BaAgTeF in P4/nmm, (102) surface by r2SCAN+rVV10 -> E$_{surf}$ 0.51 J m⁻²